Calculations on electrons in ZnInAlSe4 (I-4) with HSE06 with spin–orbit coupling yield a Seebeck coefficient (1e+18 cm⁻³ doping, 600 K) of -376 μV/K, a Seebeck coefficient (1e+19 cm⁻³ doping, 600 K) of -189 μV/K and a Seebeck coefficient (1e+20 cm⁻³ doping, 600 K) of -66 μV/K.
Calculations on p-type conduction in Sn2Ba4O (P2_1/m, #11) with HSE06 with spin–orbit coupling yield a Seebeck coefficient (1e+18 cm⁻³ doping, 600 K) of -23 μV/K, a Seebeck coefficient (1e+19 cm⁻³ doping, 600 K) of -17 μV/K, a Seebeck coefficient (1e+20 cm⁻³ doping, 600 K) of 35 μV/K and a Seebeck coefficient (1e+21 cm⁻³ doping, 600 K) of 20 μV/K.